DFT results

Task: estimate the DFT-r2SCAN result for the Mg-Ni-Au compound Mg9NiAu6 in Pm-3m.
Answer: energy of formation -0.48 eV/atom

Task: estimate the DFT-r2SCAN result for the iron aluminum silicide Fe3AlSi2 in P4/mmm.
Answer: energy of formation -0.27 eV/atom

Q: What does DFT-r2SCAN give for the gallium titanium tin oxide Ga2Ti2Sn2O9 in Pbam?
A: The energy of formation is -2.35 eV/atom.

Q: What does vdW-DF-cx give for Pb3O2(OH)2 in I-4?
A: The energy of formation is -1.06 eV/atom.